Calculated properties

compound	symmetry	system	functional	remark	result
Au6Ag2Ge	Cmmm	(010) surface, 21.1 Å film	r²SCAN	-	E<sub>vac</sub> − E<sub>F</sub> 4.90 eV
Ir8Pt	I4/mmm	(100) surface, 16.3 Å film	HSE12s	-	near-Fermi-level density of states (DOS, window half-width ≈ 0.2 eV) 0.810 states/eV per atom
tetragonal Sr<sub>2</sub>As	I4/mmm, tetragonal	(100)-oriented surface, 11.9 Å film	PBEsol	-	E<sub>vac</sub> − E<sub>F</sub> 2.50 eV
IrIn2O6	Pnnm	(001) surface, 13.1 Å film	TASK	-	near-Fermi-level density of states (DOS, window half-width ≈ 0.2 eV) 0.521 states/eV per atom
rhombohedral NaBi<sub>2</sub>TaO<sub>6</sub>	R3, rhombohedral	neutral Vac<sub>O</sub> center (2-fold site), 40-atom cell, from the pure elements	HSE06	doubtful: it includes the strain energy of another functional's geometry	formation enthalpy 4.84 eV
monoclinic B<sub>6</sub>P<sub>5</sub>Sb	Cm, monoclinic	neutral Sb<sub>P</sub> center (site 4 of 5), 48-atom cell, from the pure elements	PET-OMAD-S (machine-learned potential)	-	formation enthalpy 2.18 eV
monoclinic Ca<sub>5</sub>MnSe<sub>6</sub>	C2/m, monoclinic	neutral Se<sub>i</sub> center, 36-atom cell	r²SCAN	-	maximum change in position of a host atom 1.625 Å
rutile WO2	P42/mnm	-	HSEsol	-	near-Fermi-level density of states (DOS, window half-width ≈ 0.4 eV) 0.181 states/eV per atom